{"compound": "fcc Rh Σ3(111)[1-10] symmetric tilt GB (coherent twin) with Ta solute", "system": "substituting for Rh, 1.33 solute atoms per nm²", "method": "r²SCAN", "minimum Ta-Rh distance [Å]": 2.68, "tantalum solute charge by Bader partitioning [e]": 1.62, "change in grain boundary normal expansion with respect to the clean boundary [Å]": 0.02}